When PdAu4Cu3Sn4 (space group C2/m, #12) (uniaxial strain ε = -1.6% along [010]) is calculated with PET-OMAD-S (machine-learned potential), the energy relative to the unstrained cell is 1.345 meV/atom and the uniaxial stress, positive in tension is -1.499 GPa.
When Ta4OsFe2Ir (space group R-3m, #166) (uniaxial strain ε = -3.6% along [0001]) is calculated with PET-OMat-S (machine-learned potential), the energy relative to the unstrained cell is 15.92 meV/atom and the uniaxial stress, positive in tension is -9.545 GPa.
We ran PBEsol on HfZr2TiO8 (space group Cmm2, #35) ((001) biaxial strain, ε = +0.8%) and found that its energy relative to the unstrained cell is 1.592 meV/atom and its mean in-plane stress, positive in tension is 2.722 GPa.
When AgCrTe2 (space group R3m) (+3% biaxial strain in the (0001) plane, other dimensions held) is calculated with SevenNet-l3i5 (machine-learned potential), the energy relative to the unstrained cell is 14.88 meV/atom and the mean in-plane stress, positive in tension is 2.833 GPa.
We ran PET-OMat-S+D3(BJ) (machine-learned potential) on Sr2GaTaO6 (space group I4/m, #87) (+1% (001) biaxial strain, out-of-plane dimension fixed) and found that its energy relative to the unstrained cell is 2.720 meV/atom and its mean in-plane stress, positive in tension is 3.422 GPa.
We ran PET-OMat-S (machine-learned potential) on V3Mn3Sn2 (space group P-6m2, #187) ((0001) biaxial strain, ε = +0.8%) and found that its energy relative to the unstrained cell is 1.093 meV/atom and its mean in-plane stress, positive in tension is 1.508 GPa.
When HfTiO4 (space group Pc) (-2.4% biaxial strain in the (001) plane) is calculated with PBEsol, the energy relative to the unstrained cell is 13.81 meV/atom and the mean in-plane stress, positive in tension is -8.850 GPa.
We ran PET-MAD-S 1.6 (machine-learned potential) on a free-standing 2D crystal of SnSSe (biaxial in-plane strain ε = +1.5%) and found that its energy relative to the unstrained cell is 5.059 meV/atom and its mean in-plane stress, positive in tension is 1.286 N/m.
When In5P4As (space group I-4m2, #119) ((001) biaxial strain, ε = +0.75%) is calculated with GFN1-xTB (tight binding), the energy relative to the unstrained cell is 0.629 meV/atom and the mean in-plane stress, positive in tension is 0.524 GPa.
We ran PBEsol on Ca3Ag3P2As (space group P-6, #174) (uniaxial strain ε = -1% along [1-100]) and found that its energy relative to the unstrained cell is 0.730 meV/atom and its uniaxial stress, positive in tension is -1.136 GPa.
When Ta3CN2 (space group Imm2, #44) (shear strain of +1.12% between the [001] and [100] directions) is calculated with PET-MAD-S 1.6 (machine-learned potential), the energy relative to the unstrained cell is 0.902 meV/atom and the shear stress is 2.072 GPa.
When Mg14SnSb (space group Amm2, #38) (-2.4% (001) biaxial strain, out-of-plane dimension fixed) is calculated with PET-OMat-S (machine-learned potential), the energy relative to the unstrained cell is 8.010 meV/atom and the mean in-plane stress, positive in tension is -2.476 GPa.
When TiRuIrAl (space group P4mm) (-1% uniaxial strain along [110]) is calculated with PET-OMat-S (machine-learned potential), the energy relative to the unstrained cell is 1.379 meV/atom and the uniaxial stress, positive in tension is -3.121 GPa.
When CdGeI4 (space group Pm, #6) (uniaxial strain ε = -0.75% along [010]) is calculated with PBE+D3(BJ), the energy relative to the unstrained cell is 0.232 meV/atom and the uniaxial stress, positive in tension is -0.273 GPa.
We ran revPBE on CaCrO4 (space group I41/amd) (+1.5% biaxial strain in the (001) plane) and found that its energy relative to the unstrained cell is 1.818 meV/atom and its mean in-plane stress, positive in tension is 1.270 GPa.
When raspite (PbWO4) (space group P21/c) (+1% uniaxial strain along [100], other dimensions held) is calculated with PET-OMat-S (machine-learned potential), the energy relative to the unstrained cell is 0.451 meV/atom and the uniaxial stress, positive in tension is 0.884 GPa.
When Al4P3As (space group I-42m, #121) ((001) biaxial strain, ε = +0.5%) is calculated with GFN1-xTB (tight binding), the energy relative to the unstrained cell is 0.324 meV/atom and the mean in-plane stress, positive in tension is 0.479 GPa.
We ran PBEsol+D3(BJ)-ATM on WMoS2Se2 (space group P-6m2, #187) ((0001) biaxial strain, ε = -0.5%) and found that its energy relative to the unstrained cell is 0.789 meV/atom and its mean in-plane stress, positive in tension is -1.429 GPa.
We ran SevenNet-l3i5 (machine-learned potential) on CoPt3Ge4 (space group Pm) (+0.75% biaxial strain in the (001) plane) and found that its energy relative to the unstrained cell is 0.728 meV/atom and its mean in-plane stress, positive in tension is 0.943 GPa.
When tetragonal BaTiO3 (space group P4mm, #99) ((110) biaxial strain, ε = +2%) is calculated with rigid-ion Morse (force field) (remark: doubtful), the energy relative to the unstrained cell is 10.63 meV/atom and the mean in-plane stress, positive in tension is 6.438 GPa.
We ran SevenNet-0 (machine-learned potential) on ZnS (space group P63mc, #186) (shear strain of +1.12% between the [1-100] and [0001] directions) and found that its energy relative to the unstrained cell is 0.219 meV/atom and its shear stress is 0.310 GPa.
We ran MACE-MPA-0 (machine-learned potential) on Co3S4 (space group Fd-3m) (+0.75% biaxial strain in the (001) plane) and found that its energy relative to the unstrained cell is 1.089 meV/atom and its mean in-plane stress, positive in tension is 1.609 GPa.
We ran MACE-MPA-0 (machine-learned potential) on InGaAl2O6 (space group R3) (-2.4% biaxial strain in the (10-10) plane) and found that its energy relative to the unstrained cell is 13.22 meV/atom and its mean in-plane stress, positive in tension is -9.020 GPa.
When θ-Al2O3 (uniaxial strain ε = -2% along [001]) is calculated with PET-OMAD-S (machine-learned potential), the energy relative to the unstrained cell is 3.534 meV/atom and the uniaxial stress, positive in tension is -5.877 GPa.
When Sr2TiSnO6 (space group P4/m, #83) ((110) biaxial strain, ε = -1.5%) is calculated with rigid-ion Morse (force field) (remark: doubtful), the energy relative to the unstrained cell is 5.419 meV/atom and the mean in-plane stress, positive in tension is -4.668 GPa.
We ran SevenNet-0 (machine-learned potential) on GaAs ((001) biaxial strain, ε = +2%) and found that its energy relative to the unstrained cell is 4.822 meV/atom and its mean in-plane stress, positive in tension is 1.607 GPa.
When PbSiGe6 (space group Amm2, #38) (uniaxial strain ε = -0.8% along [010]) is calculated with PBEsol+D3, the energy relative to the unstrained cell is 0.446 meV/atom and the uniaxial stress, positive in tension is -0.799 GPa.
We ran RPBE on Cd6HgTe7 (space group R3m, #160) (uniaxial strain ε = -1.5% along [0001]) and found that its energy relative to the unstrained cell is 1.143 meV/atom and its uniaxial stress, positive in tension is -0.636 GPa.
When Ba3ZrTi2O9 (space group P4/mmm, #123) (shear strain of +4.5% between the [100] and [001] directions) is calculated with PET-OMat-S (machine-learned potential), the energy relative to the unstrained cell is 9.059 meV/atom and the shear stress is 4.673 GPa.
We ran SevenNet-l3i5+D3(BJ) (machine-learned potential) on HfTi3O8 (space group Cm, #8) ((010) biaxial strain, ε = +2.4%) and found that its energy relative to the unstrained cell is 13.11 meV/atom and its mean in-plane stress, positive in tension is 6.580 GPa.
When rocksalt GaN (uniaxial strain ε = -0.8% along [111]) is calculated with GFN1-xTB (tight binding), the energy relative to the unstrained cell is 0.353 meV/atom and the uniaxial stress, positive in tension is -1.303 GPa.
We ran PBEsol on InCu7O4 (space group P2/m, #10) (uniaxial strain ε = -1% along [001]) and found that its energy relative to the unstrained cell is 0.155 meV/atom and its uniaxial stress, positive in tension is -0.391 GPa.